First-principles data

r2SCAN+D3(BJ) run on Cd6TiO8 in Fm-3m finished: formation energy per atom = -1.66 eV atom⁻¹
r2SCAN run on hexagonal Sc3RuGa2Al3 in P-62m, hexagonal finished: formation energy per atom = -0.74 eV atom⁻¹
r2SCAN+D3(BJ) run on monoclinic ZrSnPtS6 in Cm, monoclinic finished: lowest q = 0 optical phonon frequency ν_opt (minus sign if imaginary) = 60.13 cm-1
HISS run on trigonal CdBeSSe in P3m1, trigonal finished: calculated minimum vertical band gap = 2.295 eV, directionally averaged hole effective mass (harmonic mean) = 0.453 m_0
SevenNet-l3i5 (machine-learned potential) run on tetragonal LaYO2Te in I4mm, tetragonal finished: mean atomic volume = 21.1 Å³/atom
AFQMC run on Na2TlPO4 in I-42m finished: crystal binding energy relative to isolated atoms = 4.500 eV atom⁻¹
PBEsol+SOC run on tetragonal LuScTi4Co6 in I4/mmm, tetragonal, at 7.5 gigapascals finished: magnetic moment = 0.23 Bohr magnetons per atom
PBEsol+DMFT run on tetragonal FeRh3Al2 in P4/mmm, tetragonal, -1.5% uniaxial deformation along [100] finished: max. long-lived d moment (PM state) = 2.948 μB, maximum equal-time d-shell moment = 3.078 μB
PBEsol run on orthorhombic WMoIrCo in Pmmm, orthorhombic, cell parameters taken from WMoIrPt finished: lowest q = 0 optical phonon frequency ν_opt (minus sign if imaginary) = 93.10 cm-1
MACE-MPA-0 (machine-learned potential) run on Ge4S2SeTe in Cm, at 0.5 GPa (remark: without LO-TO splitting) finished: highest optical phonon frequency at Γ = 243 cm-1
optB88-vdW run on IrPtAl2 in P4/mmm finished: elastic stiffness constant C13 = 163.8 GPa, elastic stiffness constant C33 = 280.8 GPa, elastic stiffness constant C44 = 85.76 GPa, Poisson's ratio (Voigt–Reuss–Hill average) = 0.314, vL (polycrystal) = 5.032 km/s, aggregate shear-wave velocity VS = 2.618 km/s
r2SCAN run on hexagonal Hf2S in P63/mmc, hexagonal, +2.4% (10-10) biaxial strain, out-of-plane dimension fixed finished: lowest q = 0 optical phonon frequency ν_opt (minus sign if imaginary) = 70.59 cm-1
HSE06+D3(BJ) run on triclinic BiSb3P4Se4 in P1, triclinic, cell parameters taken from BiSb3P4S4 finished: calculated bandgap = 1.00 eV
HSE06 run on tetragonal ZrCoNiSi2 in I-4m2, tetragonal, -1% uniaxial deformation along [001] finished: calculated bandgap = 0.00 eV
SCAN run on InSc in P4/mmm (remark: doubtful) finished: average Fermi velocity = 3.122 10⁵ m/s
r2SCAN+D3(BJ) run on hexagonal LaAuSn in P63mc, hexagonal, (0001) biaxial strain, ε = +2% finished: mean atomic volume = 26.2 Å³/atom